Computed values

Within r2SCAN+rVV10, K2MnZr3S8 (potassium manganese zirconium sulfide) (R3m) is found to have a mh (∥ ab) of 1.6 m_0.

K2TiBr4Cl2 (C2/m) was studied in r2SCAN+rVV10, where its mh* along b equals 0.73 m_0, its c-axis hole effective mass equals 1.0 m_0 and its hole effective mass perpendicular to the bc plane equals 32 m_0.

Within r2SCAN+rVV10, C6H7CdI2NO (P-1) is found to have an effective hole mass at 22 degrees from the direction perpendicular to the a–c plane of 0.84 m_0, an effective hole mass 8° away from the [1−11] direction of 5.5 m_0 and an effective hole mass 16° away from the [10−1] direction of 40 m_0.

Mo3Te2Se7Br10 (P-1) was studied in r2SCAN+rVV10, where its hole band mass in a direction inclined at 18° to [100] equals 1.5 m_0, its hole effective mass mh* at 15° from [001] equals 3.7 m_0 and its effective hole mass at 10 degrees from the direction perpendicular to the a–c plane equals 26 m_0.

Mg6MnVO8 (magnesium manganese vanadium oxide) (P4/mmm) was studied in r2SCAN+U, where its mh (∥ ab) equals 3.1 m_0.

Within r2SCAN+U, Mn2Fe3Nb(PO4)6 (R3) is found to have a mh (∥ ab) of 11 m_0 and a c-axis hole effective mass of 2.2 m_0.

Li3La2NpSe6 (lithium lanthanum neptunium selenide) (C2/m) was studied in r2SCAN+rVV10, where its hole band mass in a direction inclined at 12° to [100] equals 4.8 m_0, its mh* along b equals 8.2 m_0 and its hole effective mass at 12° from the normal to the ab plane equals 12 m_0.

Within r2SCAN+U, Li5CrF8 (lithium chromium fluoride) (Cmmm) is found to have an effective mass of holes in the a direction of 13 m_0.

YAg3Se3 (yttrium silver selenide) (R-3) was studied in r²SCAN, where its mh (∥ ab) equals 0.86 m_0 and its c-axis hole effective mass equals 0.47 m_0.

Within r²SCAN, K2In2SnO6 (potassium indium tin oxide) (C2/m) is found to have a mh* along b of 1.6 m_0, a valence-band hole effective mass at an angle of 3° to the reciprocal axis a* of 7.1 m_0 and a hole effective mass mh* at 3° from [001] of 23 m_0.

Within r²SCAN, BaP6N12H4 (Fmm2) is found to have a mh* along b of 3.4 m_0, a c-axis hole effective mass of 3.8 m_0 and an effective mass of holes in the a direction of 7.7 m_0.

Within r2SCAN+rVV10, BiI2Br (C2/m) is found to have an effective hole mass 14° away from the [10−1] direction of 0.56 m_0, an effective hole mass 13° away from the [101] direction of 1.2 m_0 and a mh* along b of 1.9 m_0.

Within r2SCAN+rVV10, chromium trioxide (Amm2) is found to have a mh* along b of 1.1 m_0, a c-axis hole effective mass of 2.6 m_0 and an effective mass of holes in the a direction of 20 m_0.

Rb(H2Se)(SeH) (Cmc21) was studied in r2SCAN+rVV10, where its c-axis hole effective mass equals 3.3 m_0, its mh* along b equals 5.5 m_0 and its effective mass of holes in the a direction equals 10 m_0.

Within r²SCAN, BaNi2S3 (P41212) is found to have a mh (∥ ab) of 1.8 m_0 and a c-axis hole effective mass of 4.3 m_0.

C3H7O2N (P-1) was studied in r2SCAN+rVV10, where its effective hole mass 6° away from the [111] direction equals 9.2 m_0, its effective hole mass 16° away from the [11−1] direction equals 12 m_0 and its effective hole mass 26° away from the [1−10] direction equals 26 m_0.

Within r2SCAN+rVV10, La3YTe6 (lanthanum yttrium telluride) (P21/c) is found to have a hole effective mass at 13° from the normal to the ab plane of 0.23 m_0, a hole band mass in a direction inclined at 13° to [100] of 0.97 m_0 and a mh* along b of 1.4 m_0.

Within r²SCAN, SrAl4S7 (strontium aluminum sulfide) (Pmn21) is found to have a c-axis hole effective mass of 2.4 m_0, a mh* along b of 4.2 m_0 and an effective mass of holes in the a direction of 9.5 m_0.

HNO3 (P21/c) was studied in r2SCAN+rVV10, where its mh* along b equals 3.3 m_0 and its hole effective mass mh* at 5° from [001] equals 20 m_0.

Li2AgPtCl8 (lithium silver platinum chloride) (P-1) was studied in r²SCAN, where its mh* along [1−10] equals 0.23 m_0 and its c-axis hole effective mass equals 9.1 m_0.

Ca2Si5N8 (P21) was studied in r²SCAN, where its effective hole mass 17° away from the [10−1] direction equals 1.4 m_0, its mh* along b equals 5.4 m_0 and its valence-band hole effective mass at an angle of 23° to the reciprocal axis a* equals 6.4 m_0.

Within r2SCAN+rVV10, MgMnSb2S4Br2 (C2/m) is found to have a mh* along b of 2.2 m_0, a hole effective mass perpendicular to the bc plane of 2.9 m_0 and a c-axis hole effective mass of 11 m_0.

Within r²SCAN, lithium aluminum disulfide (Pna21) is found to have a c-axis hole effective mass of 1.9 m_0, an effective mass of holes in the a direction of 2.3 m_0 and a mh* along b of 4.3 m_0.

Within r2SCAN+U, Li5Fe5Si7O24 (P1) is found to have a mh* along b of 3.2 m_0 and a hole effective mass at 3° from the normal to the ab plane of 14 m_0.

Within r²SCAN, Ba4La2Cu2O9 (barium lanthanum copper oxide) (P-4n2) is found to have a c-axis hole effective mass of 0.39 m_0.

Ba6Bi3P (barium bismuth phosphide) (P21/c) was studied in r2SCAN+rVV10, where its mh* along b equals 2.6 m_0, its c-axis hole effective mass equals 2.7 m_0 and its hole effective mass perpendicular to the bc plane equals 3.4 m_0.

Within r2SCAN+rVV10, FrPrSe4 (francium praseodymium selenide) (P4/nbm) is found to have a mh (∥ ab) of 0.32 m_0.

Within r2SCAN+rVV10, Cs3Na3MgBr8 (cesium sodium magnesium bromide) (R-3m) is found to have a mh (∥ ab) of 5.2 m_0 and a c-axis hole effective mass of 7.2 m_0.

Within r2SCAN+rVV10, YGaSe2 (yttrium gallium selenide) (R-3m) is found to have a mh (∥ ab) of 0.25 m_0 and a c-axis hole effective mass of 0.17 m_0.

ordered MoTe0.5Se1.5 (P-6m2) was studied in r2SCAN+rVV10, where its mh (∥ ab) equals 0.65 m_0.

Within r2SCAN+rVV10, C7H6O4N3S2Cl (P1) is found to have a hole effective mass mh* at 3° from [010] of 3.7 m_0 and a hole effective mass at 8° from the normal to the ab plane of 30 m_0.

Within r²SCAN, Ca2InRhO6 (calcium indium rhodium oxide) (P21/c) is found to have an effective hole mass 26° away from the [101] direction of 3.0 m_0, a mh* along b of 4.1 m_0 and an effective hole mass 9° away from the [10−1] direction of 10 m_0.